Crystal & System & Functional & Remark & E_seg,min (from a substitutional site in bulk NiSi2, negative if bound) [eV] \\
\hline
P on the Si sublattice at the Σ5 (210)[001] symmetric tilt GB of NiSi2 with the fluorite structure & 1 solute atom per 1.30 nm² & RPBE & not checked against measurements & -0.67 \\